DFT results

compound & symmetry & experiment & functional & result \\
\hline
orthorhombic Be₃Ta₂(021) surface & Cmcm & - & r2SCAN meta-GGA & work function 4.65 eV \\
tetragonal NiCs₂O₂(110) surface & I4/mmm & - & r²SCAN+U+rVV10 & surface energy 0.26 J/m2 \\
orthorhombic Al₂CuIr & Cmme & - & r2SCAN meta-GGA & volume 13.3 Å³/atom \\
monoclinic WCoPb₂O₆ & C2/m & - & r²SCAN+U & bulk modulus 149 GPa \\
triclinic BiSeS₅ & P1 & - & derived from HSE06, and from the study of self-trapping (r²SCAN+rVV10, with the carrier's self-interaction removed), with any spin-orbit correction & calculated band gap, with any spin-orbit shift, less the depth of the self-trapped hole's level 1.12 eV \\
1T-CoTe₂ & - & CoTe2 (marcasite, Pnnm): density 8 g/cm³ (from X-ray cell), cohesive energy 3.1 eV per atom (atomization enthalpy at 298 K, emf cell) & r²SCAN+rVV10 & density 7.74 g/cm³; energy above competing phases 21 meV/atom; cohesive energy 3.50 eV/atom; states at Fermi level 0.45 per eV per atom \\
tetragonal Zr₂N & P4₂/mnm & - & r2SCAN meta-GGA & magnetic moment 0.00 μB/atom \\
LiNbO3-type TiMgO₃(112̄0) surface & R3c & - & r2SCAN meta-GGA & surface energy 1.55 J/m2 \\
monoclinic ordered Ba₁.₇₅Sr₁.₂₅MoN₄ & P2₁ & - & HSE06 hybrid DFT & magnetic moment 0.00 μB/atom \\
tetragonal NiMg₂Sc₂ & I4/mmm & - & r2SCAN meta-GGA & formation energy -0.22 eV/atom \\
triclinic Zn₂C₈O₈N₁₂H₂₀ICl₃ & P1 & - & HSE06+D3 & formation energy -0.69 eV/atom \\
hexagonal Ga₃Sc₁₀Sb₃ & P6̄2m & - & r²SCAN+rVV10 & bulk modulus 82 GPa \\